At the DFT-r2SCAN level, Al diffusion along the Σ19 (331)[1-10] symmetric tilt grain boundary in fcc Cu (remark: this method missed its lab check) shows an energy of the segregated solute minus that at its most stable site in bulk Cu of -0.12 eV.